* oxygen vacancy (V_O) close to the interface between amorphous Al₂O₃ and amorphous InGa₃Zn₂O₈, 2.6 Å into the amorphous InGa3Zn2O8 from interface 1: HSE06 (remark: one site in one model; the glass itself may hold the carrier; includes a wider rearrangement of the stack; a lower structure may be missing; this method missed its lab check) E(+2/0) − EV, with EV of amorphous InGa₃Zn₂O₈ 2.64 eV